At the DFT-r2SCAN level, Pd₄Mg₄Ca₃ (Immm) shows a ⟨V_Bader⟩(Ca) of 14.8 Å3, a ⟨V_Bader⟩(Mg) of 8.3 Å3 and a ⟨V_Bader⟩(Pd) of 40.3 Å3.
According to DFT-r2SCAN, Sn₂Au₂Ba₃ (C2/m) has an absorptive part ε_2 of the interband dielectric function averaged from 800 to 2500 nm of 15.
According to DFT-r2SCAN, Al₄Ni₂ZrSc (Amm2) has an elastic stiffness C44 of 78.6 GPa, an elastic stiffness C55 of 86.8 GPa and an elastic stiffness C66 of 131 GPa.
At the DFT-r2SCAN level, AuSr₂ (Pnma) shows an interband imaginary permittivity ε″ at 0.5 eV of 55, an interband imaginary permittivity ε″ at 0.75 eV of 32, an interband imaginary permittivity ε″ at 1 eV of 22, an interband imaginary permittivity ε″ at 1.25 eV of 22, an interband imaginary permittivity ε″ at 1.5 eV of 21 and an interband imaginary permittivity ε″ at 2 eV of 11.